Calculated properties

| compound | space group | case | theory | remark | result | expt. |
|---|---|---|---|---|---|---|
| cobalt disilicide | - | slab model of the (110) surface, film thickness ~10 Å | DFT-PBEsol | - | unit cell dimension a 3.810 angstrom; unit-cell edge length b 5.078 angstrom; mean nearest-neighbour (NN) spacing 2.270 angstrom; out-of-plane distance between the outermost atoms 7.843 angstrom | - |
| tetragonal MgCd4S4Te(100) surface | I-4m2 | 8.6 Å thin film | WC | doubtful: it includes the strain energy of another functional's geometry | γ_surf 0.43 J m-2 | - |
| Li2Pt | P6/mmm | (11-20) surface, 12.5 Å film | DFT-r2SCAN | - | DOS near EF (about ±0.2 eV) 0.236 states/eV per atom | - |
| monoclinic Ga4TeSe3 | Cm | - | PBE+D3(BJ) | - | CBM effective mass 0.11 m0 | - |
| Au5Ag | - | slab model of the (110) surface, roughly 8 Å in thickness, a {210} face of the cubic parent, outermost gold substituted with nickel | DFT (LDA) | - | largest on-site spin moment 0.493 Bohr magnetons | - |
| orthorhombic W2Co2CSe(100) surface | Pmn2_1 | 3.8 Å thin film | DFT-PBEsol | - | γ_surf 1.45 J m-2 | - |
| Pb4HfZrTi2O12 | Imm2 | - | MACE-MPA-0 (machine-learned potential) | - | E_form -2.55 eV atom⁻¹ | - |
| GaAlO3 | R3c | (11-20) surface, 9.9 Å film | HSE06@PBE | - | electron affinity χ 4.63 eV | - |
| CuIn4 | Ccce | (110) surface, 8.2 Å film | DFT (LDA) | doubtful: it includes the strain energy of another functional's geometry | γ_surf 0.71 J m-2 | - |
| magnesia | - | - | DFT-PBEsol | - | E_form -2.82 eV atom⁻¹ | formation enthalpy = -143.84 kcal/mol (fcc, 298 K) |
| CuAu-ordered Ga2SbAs | P-4m2 | - | DFT-PBE | - | cell volume per atom 26.8 Å^3/atom | - |
| wurtzite MgTe | P63mc | (10-10) surface, 8.0 Å film | DFT (LDA) | - | calculated energy gap 2.32 eV | bulk MgTe (β, wurtzite, P63mc): band gap = 3.49 eV (direct) |
| hexagonal SbNbS4 | P-6m2 | tungsten-on-niobium substitution (W_Nb), W doping level: 25% | PBE+rVV10L | doubtful | DOS near EF (about ±0.4 eV) 0.492 states/eV per atom | - |
| monoclinic zirconium titanate(001) surface | P2_1 | 10.3 Å thin film | DFT-r2SCAN | - | mean nearest-neighbour (NN) spacing 1.970 angstrom; slab thickness d between the centres of the outermost atoms 9.392 angstrom; shortest interatomic contact 1.885 angstrom | - |
| body-centered tetragonal indium | - | - | DFT-PBEsol | - | DOS near EF (about ±0.2 eV) 0.452 states/eV per atom; avg. Fermi velocity vF 15.23 10⁵ m/s | - |
| thortveitite-type cadmium pyroarsenate(110) surface | - | 11.1 Å thin film | DFT-PBE | - | electron affinity χ 5.44 eV | - |
| In2Ga2AlP5 | Cm | - | DFT-PBEsol | - | min. optical phonon freq. at Γ (imag. as negative) 59.84 1/cm | - |
| TiAl2 | - | slab model of the (001) surface, thickness ≈ 12 Å, Si substituted for the outermost Al | PW91 | - | work function Φ 3.93 eV | - |
| hexagonal LiRhB2 | P-6m2 | carbon-on-boron substitution (C_B), substituted fraction x = 1/12 | SevenNet-0 (machine-learned potential) | - | substitution energy E_sub 0.63 eV | - |
| Ge | R-3m | Ga substituting for Ge, under +1.6% of biaxial strain in the (111) plane, 6.25% Ga | DFT-r2SCAN | - | calculated HOMO-LUMO energy gap ΔEHL 0.000 eV | - |
| sphalerite (zinc sulphide) | - | (110) facet, 11.4 Å thin film | DFT-PBEsol | - | γ_surf 0.53 J m-2 | - |
| orthorhombic Co2Cu3 | Immm | - | PET-OMat-S (machine-learned potential) | - | min. optical phonon freq. at Γ (imag. as negative) 91.92 1/cm | - |
| RuNiGe2 | P21 | (001) surface, 9.5 Å film | DFT-PBEsol | - | γ_surf 2.15 J m-2 | - |
| LuPtSn | P-62m | - | DFT-r2SCAN | - | DOS near EF (about ±0.4 eV) 0.311 states/eV per atom | - |